Simulation summary

According to r2SCAN+SOC, the (010) WGeAs surface [C2/m] (9.8 Å thin film) has an E_vac − EF of 4.88 eV.

At the BEEF-vdW level, a neutral missing Co atom (6-fold site) in gadolinium cobalt boride (GdCo4B) [P6/mmm] (36-atom supercell) shows a mean density of states in a window of roughly ±0.4 eV centred on EF of 1.130 states/eV per atom, a spin polarisation near the Fermi level of -48.46 %, a net spin magnetisation per cell of 60.09 μ_B and a maximum local spin moment of 6.696 μ_B.

At the SevenNet-l3i5 (machine-learned potential) level, the Mg-Ni-Ag compound MgNi4Ag4 [I4/mmm] shows an E_form of 0.12 eV/atom.

According to HSE, a neutral Te vacancy in Y4N2STe2 [C2/m] (27-atom cell, from the pure elements) (remark: doubtful: it includes the strain energy of another functional's geometry) has a formation energy E_f of 3.70 eV.

At the GGA-PBEsol level, the (100) surface of MgVGe [P4/nmm] (5.7 Å film) shows an E_vac − EF of 4.16 eV.

According to BEEF-vdW, a neutral missing Co atom in cobalt iodide (CoI3) [C2/m] (32-atom supercell) (remark: doubtful) has a net spin magnetisation per cell of 0.087 μ_B and a maximum local spin moment of 0.069 μ_B.

At the r2SCAN+rVV10 level, the (0001) Sr3CoC3N3 surface [P63/m] (10.7 Å thin film) shows an electron affinity χ of 1.74 eV.

According to GW (G₀W₀@PBEsol), the (010) surface of In2GaP2Sb [Cm] (8.4 Å film) has a calculated smallest direct gap of 1.908 eV.

According to GGA-PBEsol, the Fe-Co-Ni compound Fe2CoNi4 [I4/mmm] has an E_form of 0.00 eV/atom.

At the rVV10 level, a S dopant on a Te site (site 1 of 4) in niobium tungsten molybdenum telluride (NbWMo2Te8) [P-6m2] (substituted fraction x = 1/32) (remark: doubtful: the cells may differ in a second way, such as a distortion that only some of them made, so their differences needn't come from the stated change) shows a mean density of states in a window of roughly ±0.4 eV centred on EF of 0.350 states/eV per atom.

According to GGA-PBEsol, the Ag-Al compound Ag5Al2 [I4/mmm] has a calculated electronic band gap of 0.00 eV.

At the GGA-PBEsol level, the (001) face of Nb-Ni compound Nb2Ni7 [C2/m] (11.7 Å thin film) shows a surface formation energy of 2.67 J m⁻².

At the PET-MAD-S 1.6 (machine-learned potential) level, Bi substituting for Se (site 2 of 2) in InAlSe2 [Cc] (1 in 16) shows an energy of substitution of 2.41 eV.

According to GGA-PBEsol, Co4PdNi [Amm2] has a K0 of 230 GPa.

According to HSE, calcium silver copper nitride (Ca4AgCuN2) [Amm2] (remark: doubtful: it includes the strain energy of another functional's geometry) has an E_form of -0.51 eV/atom.

At the optB88-vdW level, a neutral missing Ag atom (site 4 of 5) in Mg-Ag-Al compound Mg3Ag12Al [P4/mmm] (32-atom supercell) shows a mean density of states in a window of roughly ±0.4 eV centred on EF of 0.294 states/eV per atom.

According to vdW-DF-cx, the (100) face of Ta-Nb-W-Mo compound Ta2NbW2Mo4 [C2/m] (19.3 Å thin film) has a mean density of states in a window of roughly ±0.2 eV centred on EF of 0.632 states/eV per atom.

According to r2SCAN+SOC, the (100) surface of Pt2GeSn [Pmmn] (4.0 Å film) has a mean density of states in a window of roughly ±0.2 eV centred on EF of 0.565 states/eV per atom.

At the HSE level, Rb2TeSe2 [Cmc21] shows an E_form of -0.91 eV/atom.

According to optB86b-vdW, a Fe dopant on an In site (site 1 of 7) in In7P2As3Sb2 [Cm] (substituted fraction x = 1/21) (remark: doubtful: the moment doesn't fit the electron count, so bands are partly filled on this k-mesh) has a net spin magnetisation per cell of 3.197 μ_B and a maximum local spin moment of 2.754 μ_B.

At the GGA-PBEsol level, the (100) CuAl2-type AgIn2 surface (10.2 Å thin film) shows a mean density of states in a window of roughly ±0.2 eV centred on EF of 0.470 states/eV per atom.

According to MS1, an In dopant on a Mg site in MgGeP2 [I-42d] (substituted fraction x = 1/10) (remark: doubtful: it includes the strain energy of another functional's geometry) has an energy of substitution of 2.16 eV.

At the HSE level, YHfIr2 [Immm] shows a volume of 18.4 Å3/atom.

According to r²SCAN, the (100) face of chromium nitride (Cr8N) [P42/mnm] (12.4 Å thin film) has a surface formation energy of 3.28 J m⁻².